Calculations on the transition state for the gas-phase ligand-exchange reaction ZrCl<sub>4</sub> + BBr<sub>3</sub> → ZrBrCl<sub>3</sub> + BBr<sub>2</sub>Cl (elementary reaction 2 of 2 in the spin-singlet route) with ωB97X-D3(BJ) yield a B-Cl distance (bond that the reaction forms) of 1.79 Å and a B-Cl Mayer bond order (bond that the reaction forms) of 1.26.
Calculations on the transition state for the gas-phase ligand-exchange reaction HfCl<sub>4</sub> + BBr<sub>3</sub> → HfBrCl<sub>3</sub> + BBr<sub>2</sub>Cl (elementary reaction 2 of 2 in the spin-singlet route) with ωB97X-D3(BJ) yield a B-Cl distance (bond that the reaction forms) of 1.79 Å and a B-Cl Mayer bond order (bond that the reaction forms) of 1.27.